First-principles data

At the MEAM (force field) level, MnFeCo (I4mm) (remark: without LO-TO splitting) shows a top zone-centre optical mode of 280 cm⁻¹.

According to PBEsol, WGeSi (I4mm) (remark: without LO-TO splitting) has a top zone-centre optical mode of 373 cm⁻¹.